DFT results

Formula & Symmetry & System & Theory & Remark & Result \\
\hline
Sc$_2$Pd$_2$CuAu & #38 & with the lattice vectors of Sc$_2$Pd$_2$AgAu & r2SCAN meta-GGA & without LO-TO splitting & highest-frequency Γ mode without LO–TO splitting 233 1/cm \\
strontium hafnate & #63 & - & MACE-MPA-0 (machine-learned potential) & - & wavenumber of the lowest-lying optical phonon at the Brillouin zone centre (negative if imaginary) 59.85 1/cm \\
LaMgAuAg & #160 & - & DFT (PBEsol) & - & atomic volume 22.8 Å³ per atom \\
Rb$_2$PdSeS & #12 & - & r2SCAN meta-GGA & doubtful & harmonic mean of the directional hole effective masses 1.738 m_0 \\
ordered Mg$_{0.2}$Cd$_{0.8}$Se & #160 & (0001) plane strained biaxially by +1.2% & r2SCAN meta-GGA & - & atomic volume 28.7 Å³ per atom \\
SrBi$_2$S$_4$ & #63 & - & PET-OMat-S (machine-learned potential) & - & wavenumber of the lowest-lying optical phonon at the Brillouin zone centre (negative if imaginary) -45.52 1/cm \\
Rb$_2$Ga$_2$SiGe & #187 & (0001) plane strained biaxially by +2% & BEEF-vdW & - & atomic volume 32.6 Å³ per atom \\
AgCuHgPbSe$_4$ & #82 & - & DFT (PBEsol) & - & elastic tensor component C$_{33}$ 62.48 GPa; elastic tensor component C$_{44}$ 21.01 GPa; ν$_H$ 0.382; isotropic aggregate V$_P$ 3.243 km s⁻¹; transverse wave speed c$_T$ in a polycrystalline solid 1.417 km s⁻¹; θ$_D$ from the mean sound velocity 159.8 K \\
Ca2ZnPtN & P4/mmm & - & PET-OMat-S (machine-learned potential) & - & G$_{VRH}$ 38.50 GPa; polycrystalline Young's modulus (Hill) 98.05 GPa; elastic tensor component C$_{11}$ 126.2 GPa; elastic tensor component C$_{12}$ 31.44 GPa; elastic tensor component C$_{13}$ 46.17 GPa; elastic tensor component C$_{33}$ 155.5 GPa \\
Na2HgSiSe4 & I-42m & - & DFT (PBEsol) & - & atomic volume 27.8 Å³ per atom \\
In$_2$AlGaTe$_4$ & #121 & - & PET-MAD-S 1.6 (machine-learned potential) & - & heat of formation -0.43 eV per atom \\
RhPt3 & P4/mmm & - & SCAN+rVV10 & - & atomic volume 14.4 Å³ per atom \\
LaCoSn$_5$ & #123 & - & DFT (PBEsol) & - & elastic tensor component C$_{33}$ 127.7 GPa; elastic tensor component C$_{44}$ 23.19 GPa; ν$_H$ 0.319; isotropic aggregate V$_P$ 3.796 km s⁻¹; transverse wave speed c$_T$ in a polycrystalline solid 1.959 km s⁻¹; θ$_D$ from the mean sound velocity 228.8 K \\
Ti$_2$ZnAl & #139 & - & HSE06 hybrid DFT & - & heat of formation -0.30 eV per atom \\
MoVS$_3$Se & #156 & - & rVV10 & without LO-TO splitting & highest-frequency Γ mode without LO–TO splitting 410 1/cm \\
ordered PbSe$_{0.8}$Te$_{0.2}$ & #166 & (0001) plane strained biaxially by +1% & HISS+SOC & - & atomic volume 30.1 Å³ per atom \\